Calculations on platinum nickel germanide (PtNi3Ge4) (space group Pm, No. 6) with DFT-LDA (remark: doubtful: it includes the strain energy of another functional's geometry) yield an enthalpy of formation of -0.41 eV atom⁻¹.
Calculations on La4Pd2Sn5 intermetallic (space group C2/m, No. 12) with SOGGA (remark: doubtful: it includes the strain energy of another functional's geometry) yield an enthalpy of formation of -0.90 eV atom⁻¹.